{"formula": "LaYRh2Ge4", "sg": "C2/m", "xc": "r²SCAN+SOC", "N(E) within ~0.4 eV of EF [states/eV per atom]": 0.393}
{"formula": "chalcopyrite copper aluminum telluride", "case": "substitutional Ru impurity at the Cu site (Ru_{Cu}), 1 out of 8", "xc": "AK13", "net spin magnetisation per cell [Bohr magnetons]": 3.001, "maximum spin magnetic moment on a single atom [Bohr magnetons]": 2.073}
{"formula": "CsScS2(11-20)", "sg": "R3m", "case": "film 9.6 angstroms in thickness", "xc": "HSE06", "ionisation energy [eV]": 4.29}
{"formula": "Sc6Zn5Si", "sg": "Cmmm", "xc": "HSE06", "N(E) within ~0.4 eV of EF [states/eV per atom]": 0.496}